Calculated properties

a stack of SiO2 on Si(001) (model 4) (interface 2) was studied in r²SCAN (remark: one small model of the interface; the same calculation in HSE06 missed its lab check), where its valence band discontinuity, Ev(Si) − Ev(amorphous SiO2) equals 3.35 eV and its conduction band edge offset between Si and amorphous SiO2 (positive when the Si edge is lower) equals 2.25 eV. Within r²SCAN+rVV10, a free-standing (010) film of 6 cation layers cut from monoclinic (P21/c) ZrO2 (with 2 HCl taken up on each face per 27 Å² cell) (remark: not checked against measurements) is found to have a percentage change from bulk in the separation of cation layers 1 and 2 (labelled from the surface inwards, mean of upper and lower faces) of -0.2 %, a percentage change from bulk in the separation of cation layers 2 and 3 (labelled from the surface inwards, mean of upper and lower faces) of 0.3 % and a percentage change from bulk in the separation of cation layers 3 and 4 (labelled from the surface inwards, mean of upper and lower faces) of -0.1 %. Within optB88-vdW//r²SCAN+rVV10, the reaction Mo(cht)(CO)3 → Mo(cht)(CO)2* + CO (Mo(cht)(CO)3 = tricarbonyl(cycloheptatriene)molybdenum) on TiN(111), with a full layer of O in the places of the next N, and H on one O in three (0.93 nm² cell) (remark: not checked against measurements) is found to have a reaction energy from the separated reactants to the adsorbed products of 0.18 eV, a reaction energy including product desorption, relative to the separated reactants of 0.55 eV and a product desorption energy of 0.37 eV. Within PBEsol, In on Hf's site in monoclinic HfO2 in P21/c (charge -1) is found to have a dNN(In–O) of 2.09 Å, a radial force constant of the shortest In–O pair of 7.3 eV/Å², a d(In–O) for the 2nd closest O atom of 2.11 Å, an In–O stretching force constant for the 2nd nearest O atom of 6.3 eV/Å², a separation between indium and its 3rd closest neighbouring oxygen atom of 2.17 Å and an In–O bond-stretching force constant k (3rd closest O atom) of 4.3 eV/Å². V_O + S near the interface of a-Al2O3 on a-InGaZnO4 (distance from interface 1 into the amorphous InGaZnO4: 2.4 Å) was studied in r²SCAN (remark: one site in one model; one charge is only metastable; the glass itself may hold the carrier; includes a wider rearrangement of the stack; the same calculation in HSE06 missed its lab check), where its (+2/+1) charge transition level above the VBM of amorphous InGaZnO4 equals 1.65 eV. Within r²SCAN+rVV10, the reaction Si-N + HCl → Si-Cl + H-N of one molecule with one Si-N bond in amorphous SiOCN (hydrogen content 11 at.%, cell composition Si40O40N18C10H14) (at one 1.81 Å bond picked as typical, with the attacked Si bonded to 2 O and 2 N, and the leaving N to 3 Si at angles of 106° and 127° to the bond, in the product) (remark: the glass is a bond-switching model) is found to have a partial charge of the attacked silicon from Bader analysis of 3.13 e, a net atomic charge of the leaving N from Bader analysis of -2.02 e, a Bader charge of the molecule-derived Cl of -0.72 e and a Bader charge on the transferred H atom of 0.47 e. The reaction Ru(PhEt)(Et-chd) → RuC8H12(H)* + C8H10* (addition of the surface's N-H to its Et-chd ligand and its Ru, with what it took from the surface in brackets, in which further bonds part too; Ru(PhEt)(Et-chd) = (1-ethyl-1,4-cyclohexadiene)(ethylbenzene)ruthenium) on (0001) surface of β-Si3N4 with 6.0 OH and 6.0 NH groups per square nanometre (lateral cell area 1.50 nm², under 10 Pa of gas) was studied in transition-state theory on optB88-vdW//r²SCAN+rVV10 (remark: r2SCAN+rVV10 missed its lab check on sticking probabilities; a by-product's leaving isn't counted; a higher saddle may lie on the way; a lower path may exist; a spin crossing wasn't calculated; other bonds change too; the path runs on past a lower product; the product can fall back, so it assumes a further step that takes 1 s; the slab has a lower form; with estimated vibrations), where its log10 of the net turnover frequency in s⁻¹ at 150 °C, neglecting competing reactions equals -26.2, its log10 of the net turnover frequency in s⁻¹ at 250 °C, neglecting competing reactions equals -24.2, its log10 of the net turnover frequency in s⁻¹ at 350 °C, neglecting competing reactions equals -22.8 and its log10 of the net turnover frequency in s⁻¹ at 450 °C, neglecting competing reactions equals -21.8. An O atom (bonded to 2 Ga and 1 Zn; 3.95 Å from the defect) at interstitial H (charge +1; as a hydroxyl; nearest metals Zn at 2.2 Å, Zn at 2.4 Å, Zn at 2.5 Å, Ga at 2.7 Å and Zn at 2.9 Å) in a-GaZnO (Ga:Zn = 2:1) was studied in r²SCAN (remark: not checked against measurements; a learned potential made the glass; without the cell's charged background, about 0.2 eV higher per unit of positive charge; with the core hole its sign may differ), where its initial-state O 1s binding energy relative to the average for oxygen in the defect-free film equals -0.11 eV and its O 1s BE shift (initial state only, same atom, defective minus pristine) equals 0.36 eV.